Al(110) [Fm-3m] deposited on Ca3BiN(110) [Pm-3m] / r2SCAN+rVV10 / shortest distance across: 1.90 Å / interface dipole: 2.82 eV
WO3(001) [P4/nmm] deposited on HfZrO4(001) [P-1] [baddeleyite (001)] / r2SCAN+rVV10 / work of separation: 1.08 J/m² / shortest distance across: 2.09 Å / interface dipole: -0.392 eV
Ca2Si(001) [Pnma]/LaSF(001) [P4/nmm] interface / r2SCAN+rVV10 with HSE06 band edges / valence offset (film less substrate): 2.63 eV / conduction offset (film less substrate): 0.958 eV
interface between Rh(111) and orthorhombic perovskite-structured CaZrO3(001) / r2SCAN+rVV10 / spacing: 1.77 Å
Ti6AlSi (P-6m2) / DFT-r2SCAN / energy of formation: -0.38 eV/atom
MoSe2(0001) [P6_3/mmc] deposited on AlGaAs2(112) [P-4m2] [zincblende (110)] / r2SCAN+rVV10 / work of separation: 0.260 J/m² / shortest distance across: 3.52 Å / interface dipole: 0.0159 eV
Cmc21 K2Se3(110) on C2/c BiVO4(110) / r2SCAN+rVV10 / work of separation: 0.444 J/m² / shortest distance across: 2.62 Å / interface dipole: -0.435 eV
MoO2(10-1) [P2_1/c]/ZnTe(110) [F-43m] interface / r2SCAN+rVV10 with HSE06 band edges (remark: this method failed a lab check: a barrier's change between two metals on one substrate) / electron barrier: 1.63 eV / hole barrier: 0.401 eV
Na(110) on Ta-ended TaN(10−11) (tungsten carbide structure) / r2SCAN+rVV10 / work of separation: 1.37 J/m² / work of adhesion (at most twice the metal's surface energy): 0.526 J/m² / contact angle: 0 degrees / spacing: 2.79 Å
P63mc InN(11-20) on F-43m GaAs(110) / r2SCAN+rVV10 with HSE06 band edges / valence offset (film less substrate): -0.898 eV / conduction offset (film less substrate): -1.52 eV; vs experimental value: the interface of InN with GaAs: valence band offset = 0.94 eV (in size, (111) face, InN on GaAs(111), type II, photoemission), conduction band offset = 1.66 eV (in size, (111) face, InN on GaAs(111), type II, photoemission)
ZrCu2Zn (Fm-3m, cubic) / DFT-r2SCAN / bulk modulus: 137 GPa
Au(100) [Fm-3m] deposited on Rb2HgO2(001) [I4/mmm], fit 2 / r2SCAN+rVV10 / shortest distance across: 3.40 Å / interface dipole: 2.23 eV